Calculated properties

Task: estimate the r2SCAN result for cubic ReBe22 (Fd-3m, no. 227).
Answer: plasma frequency ωp 3.73 eV, square root of the mean-square Fermi velocity 5.08 ×10⁵ m/s and ρ0 × λ 20.1 ×10⁻¹⁶ Ω m²

Task: estimate the r2SCAN result for Yb4Bi3O12 (P1).
Answer: ΔHf -2.4 eV/atom

Q: What does r2SCAN give for La3Ni3Ru (C2/m)?
A: The La 5d orbital occupancy per atom is 2.2, the mean energy of the filled lanthanum 5d states measured from the Fermi level is -2.12 eV, the La 4f orbital occupancy per atom is 0.2, the mean energy of the filled lanthanum 4f states measured from the Fermi level is -1.61 eV, the Ni 3d orbital occupancy per atom is 8.8 and the mean energy of the filled nickel 3d states measured from the Fermi level is -1.89 eV.

Task: estimate the r2SCAN shifted to the HSE06 gap result for monoclinic Y4CuO7 (C2/m, no. 12).
Answer: n at 589 nm along the indicatrix axis 61° from the crystallographic c axis 1.91, 589 nm refractive index along an indicatrix axis inclined at 17° to a 2.02 and nb(589 nm) 2.37

Task: estimate the HSE06 result for triclinic KCu2InCl8 (P-1, no. 2).
Answer: calculated lowest direct bandgap 2.91 eV

Q: What does r2SCAN give for monoclinic Ca3ThZr2N6 (C2/m, no. 12)?
A: The CBM effective mass is 0.39 m_0.

Task: estimate the r2SCAN result for LiAcNpO5 (C2/c).
Answer: cell volume per atom 15 Å³ per atom

Task: estimate the r2SCAN result for cubic YCu5 (F-43m, no. 216).
Answer: ε2 at 3 eV excluding the intraband (Drude) term 9.5 and ε2 at 5 eV excluding the intraband (Drude) term 8.2

Q: What does r2SCAN+rVV10 give for monoclinic NaPb2PuCl8 (P2/m, no. 10)?
A: The cell volume per atom is 30 Å³ per atom.

Task: estimate the r2SCAN+rVV10 result for HoInSe2 (R-3m).
Answer: minimum Ho–Se interatomic distance 2.84 Å and minimum In–Se interatomic distance 3.25 Å

Task: estimate the r2SCAN result for monoclinic LiTlSrO3 (P2_1/m, no. 11).
Answer: m*_DOS (electrons) 0.37 m_0, conduction band effective density of states Nc at 300 K 5.5e+18 per cm³, ΔE to next CB 1.84 eV, effective mass of a hole (m*h) 2.9 m_0, mdh* 4.2 m_0 and effective density of states at the valence band edge at 300 K 2.1e+20 per cm³

Task: estimate the r2SCAN result for tetragonal BiCmV2O8 (I-4m2, no. 119).
Answer: ΔE_hull 2 meV atom⁻¹, cohesive energy 5.82 eV/atom, theoretical density 6.64 g/cm3, net magnetic moment 7 μB per formula unit and formation energy with SOC -2.588 eV/atom

Task: estimate the r2SCAN result for rhombohedral BaRhCu2 (R-3m, no. 166).
Answer: calculated energy band gap 0.0 eV

Task: estimate the r2SCAN result for tetragonal Ti2Ir9Zn (P4/mmm, no. 123).
Answer: minimum Ti–Ir interatomic distance 2.68 Å, closest Ir–Ir contact distance 2.71 Å and minimum Ir–Zn interatomic distance 2.72 Å

Task: estimate the r2SCAN result for tetragonal HfTiPd (I4mm, no. 107).
Answer: mean atoms-in-molecules (AIM) basin volume for Hf 18.5 Å³, mean atoms-in-molecules (AIM) basin volume for Ti 12.4 Å³ and mean atoms-in-molecules (AIM) basin volume for Pd 21.9 Å³

Task: estimate the r2SCAN+rVV10 result for C6H15NO8 (P21).
Answer: electron effective mass along the b axis 3.0 m_0 and electron effective mass at 10° from the normal to the bc plane 25 m_0

Task: estimate the r2SCAN+rVV10 result for LaSe2 (I4/mmm).
Answer: mean Bader charge on lanthanum atoms 1.83 e and mean Bader charge on selenium atoms -0.92 e

Task: estimate the r2SCAN+rVV10 result for tetragonal Rb2TiBr2Cl4 (I4/mmm, no. 139).
Answer: me* in the ab plane 4.0 m_0 and electron effective mass along [001] 1.9 m_0

Task: estimate the r2SCAN+rVV10 result for K2AuTlO (P21/m).
Answer: cell volume per atom 28 Å³ per atom

Q: What does HSE06 give for K3Hg2ZnF9 (P-3m1)?
A: The calculated lowest direct bandgap is 3.52 eV, the calculated energy gap including spin-orbit interaction is 3.03 eV and the calculated smallest direct gap including spin–orbit coupling (SOC) is 3.42 eV.

Q: What does r2SCAN give for the 119Sn Mössbauer spectrum of SrHg2Sn2 (C2/m)?
A: The mean IS (vs. CaSnO3 or SnO2) is 2.11 mm/s.

Q: What does r2SCAN give for monoclinic Y6BiSe3S2 (C2/m, no. 12)?
A: The Y-4d N(EF) per eV per Y atom is 0.72, the Bi-6s N(EF) per eV per Bi atom is 0.005, the Bi-6p N(EF) per eV per Bi atom is 0.11, the Se-4p N(EF) per eV per Se atom is 0.074 and the S-3p N(EF) per eV per S atom is 0.057.

Task: estimate the r2SCAN result for cubic HfMoFe4 (F-43m, no. 216).
Answer: N(EF) with SOC 0.77 per eV per atom

Q: What does r2SCAN shifted to the HSE06 gap give for orthorhombic KAgPu2S4 (Cmcm, no. 63)?
A: The calculated excess of the optical onset over the energy gap is 0.02 eV, the absorption threshold for vertical transitions at α = 10 μm⁻¹ is 1.93 eV, the direct contribution to the absorption coefficient at 589 nm is 7.8 per μm and the theoretical maximum power conversion efficiency of a 0.5 μm thick solar cell from direct absorption is 27.1 %.